crystal  symmetry  system  theory  remark  result
NaBr·2H2O  P21/c  electrons  HSE06 + spin-orbit coupling  -  S at carrier concentration 1e+18 cm⁻³ and T = 600 K -473 μV/K; S at carrier concentration 1e+19 cm⁻³ and T = 600 K -278 μV/K; S at carrier concentration 1e+20 cm⁻³ and T = 600 K -111 μV/K
PtBa  P6_3/mmc  electron carriers  HSE06 + spin-orbit coupling  -  S at carrier concentration 1e+18 cm⁻³ and T = 600 K -23 μV/K; S at carrier concentration 1e+19 cm⁻³ and T = 600 K -23 μV/K; S at carrier concentration 1e+20 cm⁻³ and T = 600 K -27 μV/K; S at carrier concentration 1e+21 cm⁻³ and T = 600 K -46 μV/K
BeHgS2  Pna2_1  positive charge carriers (holes)  r²SCAN + spin-orbit coupling  -  S at carrier concentration 1e+18 cm⁻³ and T = 600 K 660 μV/K; S at carrier concentration 1e+19 cm⁻³ and T = 600 K 462 μV/K; S at carrier concentration 1e+20 cm⁻³ and T = 600 K 272 μV/K; S at carrier concentration 1e+21 cm⁻³ and T = 600 K 120 μV/K
SnMgAg2Se4  I-4  positive charge carriers (holes)  r²SCAN + spin-orbit coupling  The undoped crystal's own electrons and holes change the coefficient by 10 μV/K or more up to 10¹⁹ per cm³ at 900 K, and the second set's often at heavier doping and lower temperature too. Those values hang on the gap, and on giving electrons and holes the same relaxation time. r2SCAN usually makes a gap too narrow. HSE06 gives these bands a gap of 1.27 eV  S at carrier concentration 1e+18 cm⁻³ and T = 600 K 628 μV/K; S at carrier concentration 1e+19 cm⁻³ and T = 600 K 435 μV/K; S at carrier concentration 1e+20 cm⁻³ and T = 600 K 254 μV/K; S at carrier concentration 1e+21 cm⁻³ and T = 600 K 120 μV/K
Hf3ZrS8  R-3m  electrons  r²SCAN + spin-orbit coupling  The undoped crystal's own electrons and holes change the coefficient by 10 μV/K or more up to 10¹⁸ per cm³ at 900 K, and the second set's often at heavier doping and lower temperature too. Those values hang on the gap, and on giving electrons and holes the same relaxation time. r2SCAN usually makes a gap too narrow. HSE06 gives these bands a gap of 1.69 eV  S at carrier concentration 1e+18 cm⁻³ and T = 600 K -639 μV/K; S at carrier concentration 1e+19 cm⁻³ and T = 600 K -441 μV/K; S at carrier concentration 1e+20 cm⁻³ and T = 600 K -250 μV/K; S at carrier concentration 1e+21 cm⁻³ and T = 600 K -93 μV/K
Ag2B2SeS3  C2  electrons  HSE06 + spin-orbit coupling  -  S at carrier concentration 1e+18 cm⁻³ and T = 600 K -457 μV/K; S at carrier concentration 1e+19 cm⁻³ and T = 600 K -264 μV/K; S at carrier concentration 1e+20 cm⁻³ and T = 600 K -105 μV/K
MgH4C4O6  C2/c  electron carriers  HSE06 + spin-orbit coupling  -  S at carrier concentration 1e+18 cm⁻³ and T = 600 K -761 μV/K; S at carrier concentration 1e+19 cm⁻³ and T = 600 K -563 μV/K; S at carrier concentration 1e+20 cm⁻³ and T = 600 K -364 μV/K; S at carrier concentration 1e+21 cm⁻³ and T = 600 K -163 μV/K
Al2GeS  I-42d  positive charge carriers (holes)  HSE06 + spin-orbit coupling  -  S at carrier concentration 1e+18 cm⁻³ and T = 600 K 749 μV/K; S at carrier concentration 1e+19 cm⁻³ and T = 600 K 551 μV/K; S at carrier concentration 1e+20 cm⁻³ and T = 600 K 357 μV/K; S at carrier concentration 1e+21 cm⁻³ and T = 600 K 185 μV/K